{"formula": "Cu on Ta's site in amorphous TaC", "case": "mean over sites", "xc": "r2SCAN meta-GGA", "remark": "not checked against measurements; a learned potential made the glass; only 1 site gave a value; sites were chosen for an easy hop of the host's atom", "energy barrier for hopping into an adjacent Ta vacancy [eV]": 1.05}
{"formula": "VN", "sg": "P-6m2", "case": "Ru on N's site, rich limits set by the pure elements or spontaneous vacancies, ignoring other compounds", "xc": "RPBE on r2SCAN geometries", "remark": "not checked against measurements", "E_sol(Ru), V-rich, μ_Ru = E_bulk(Ru) [eV]": 6.79, "E_sol(Ru), N-rich, μ_Ru = E_bulk(Ru) [eV]": 8.73}